Simulation summary

Q: What does SCAN+rVV10 give for NiCuCl₆ in R3̄, No. 148?
A: The density of states within about 0.2 eV of the Fermi energy is 0.927 states/eV per atom.

Task: estimate the PBEsol result for a sheet of MoTe2 (+1.6% biaxial strain in its plane).
Answer: density of states within about 0.2 eV of the Fermi energy 0.254 states/eV per atom, elastic strain energy 6.814 meV per atom and mean in-plane stress (σxx + σyy)/2 (negative in compression) 1.897 N/m

Task: estimate the r²SCAN-L result for WGe₂ in Fddd, No. 70 (on the lattice of TiGe2).
Answer: density of states within about 0.2 eV of the Fermi energy 0.405 states/eV per atom

Q: What does PBEsol give for Ti₂Mo₂AgCu₃ in P4mm, No. 99?
A: The density of states within about 0.2 eV of the Fermi energy is 1.008 states/eV per atom.

Q: What does AM05 give for Li₇Cu in Cmmm, No. 65 (on the lattice of Ag7Cu)?
A: The density of states within about 0.2 eV of the Fermi energy is 0.419 states/eV per atom.

Q: What does r²SCAN+D3(BJ) give for Sc₃CuO in P4/mbm, No. 127?
A: The density of states within about 0.2 eV of the Fermi energy is 0.640 states/eV per atom.

Task: estimate the PBEsol result for Au₃AsS₄ in I4̄2m, No. 121.
Answer: density of states within about 0.2 eV of the Fermi energy 0.371 states/eV per atom

Task: estimate the HSE06 result for δ-WN (+6.75% shear strain between [0001] and [1-100]).
Answer: density of states within about 0.2 eV of the Fermi energy 0.451 states/eV per atom, ⟨vF⟩ 7.576 10⁵ m/s, elastic strain energy 18.94 meV per atom and shear stress σs 8.080 GPa

Task: estimate the PBEsol result for Ag₇Si₂ in P3̄m1, No. 164.
Answer: density of states within about 0.2 eV of the Fermi energy 0.260 states/eV per atom

Q: What does AM05 give for LuNiPb in P63mc (at 8 GPa)?
A: The density of states within about 0.2 eV of the Fermi energy is 0.662 states/eV per atom.

Task: estimate the r2SCAN result for Y₂ZnSb₄ in P4̄m2, No. 115.
Answer: density of states within about 0.2 eV of the Fermi energy 0.309 states/eV per atom

Task: estimate the r2SCAN result for MnFe₂Zn₃ in Cmmm, No. 65.
Answer: density of states within about 0.2 eV of the Fermi energy 0.479 states/eV per atom, spin polarisation of the electronic states near the Fermi level -49.93 % and max. atomic spin moment ms 3.318 μ_B